{"formula": "Cs2Li2TiTe4", "sg": "C222", "xc": "DFT (LDA)", "remark": "doubtful", "mean clamped-ion dielectric constant": 5.062, "static refractive index n(0) averaged over directions": 2.250}
{"formula": "Rb2I2BrCl", "sg": "P-1, no. 2", "case": "2 + 2 superlattice", "xc": "DFT-PBEsol", "mean clamped-ion dielectric constant": 3.463, "static refractive index n(0) averaged over directions": 1.861}
{"formula": "Mg2BeHgS4", "sg": "R3m, no. 160", "xc": "DFT-PBEsol", "remark": "doubtful", "mean clamped-ion dielectric constant": 5.587, "mean κ_lat (T = 300 K) [W/mK]": 2.181, "lattice thermal conductivity perpendicular to the c axis at 300 K [W/mK]": 2.871, "lattice thermal conductivity κL along c at 300 K [W/mK]": 0.801, "isotopically pure lattice thermal conductivity κ_pure at 300 K, averaged over x, y and z [W/mK]": 2.204, "static refractive index n(0) averaged over directions": 2.364}
{"formula": "Mg2CdZnSe4", "sg": "Cm, no. 8", "xc": "r2SCAN+D3(BJ)-ATM", "mean clamped-ion dielectric constant": 5.188, "static refractive index n(0) averaged over directions": 2.278}
{"formula": "HfZrGe2O8", "sg": "I-4m2, no. 119", "xc": "r2SCAN+D3(BJ)-ATM", "mean clamped-ion dielectric constant": 4.077, "static refractive index n(0) averaged over directions": 2.019, "signed birefringence (nε − nω)": 0.096}
{"formula": "RbVN2", "sg": "I-42d, no. 122", "xc": "DFT-PBEsol", "remark": "doubtful", "mean clamped-ion dielectric constant": 13.18, "static refractive index n(0) averaged over directions": 3.630}
{"formula": "ScBi3As4O16", "sg": "P2, no. 3", "xc": "DFT-r2SCAN", "mean clamped-ion dielectric constant": 4.687, "static refractive index n(0) averaged over directions": 2.165}
{"formula": "KBrCl2", "sg": "R-3m, no. 166", "xc": "DFT-PBEsol", "mean clamped-ion dielectric constant": 2.625, "static refractive index n(0) averaged over directions": 1.620, "signed birefringence (nε − nω)": 0.569}
{"formula": "Pt2SnSiS2", "sg": "P21", "xc": "DFT-PBEsol", "remark": "doubtful", "mean clamped-ion dielectric constant": 17.38, "static refractive index n(0) averaged over directions": 4.168}
{"formula": "Ac2O3", "sg": "P-3m1, no. 164", "xc": "DFT-r2SCAN", "mean clamped-ion dielectric constant": 4.188, "static refractive index n(0) averaged over directions": 2.046, "signed birefringence (nε − nω)": 0.011}
{"formula": "YTl2BiSe3S", "sg": "Pm, no. 6", "xc": "DFT-PBEsol", "remark": "doubtful", "mean clamped-ion dielectric constant": 12.92, "static refractive index n(0) averaged over directions": 3.595}
{"formula": "LiSnBr3", "sg": "P21/m", "xc": "DFT-r2SCAN", "mean clamped-ion dielectric constant": 3.852, "static refractive index n(0) averaged over directions": 1.962}
{"formula": "LuIn3O4F4", "sg": "P1, no. 1", "xc": "DFT-PBEsol", "mean clamped-ion dielectric constant": 3.766, "static refractive index n(0) averaged over directions": 1.941}
{"formula": "pyrite-type GeN2", "case": "at 20 GPa", "xc": "AM05", "mean clamped-ion dielectric constant": 6.628, "static refractive index n(0) averaged over directions": 2.574, "signed birefringence (nε − nω)": 0.000}
{"formula": "Sr4Sb2O", "sg": "I4mm, no. 107", "case": "+2% uniaxial strain along [001]", "xc": "DFT-PBEsol", "remark": "doubtful", "mean clamped-ion dielectric constant": 8.659, "static refractive index n(0) averaged over directions": 2.943}
{"formula": "AlIn3Ga2As2P4", "sg": "C2, no. 5", "xc": "DFT-PBEsol", "remark": "doubtful", "mean clamped-ion dielectric constant": 11.60, "static refractive index n(0) averaged over directions": 3.405}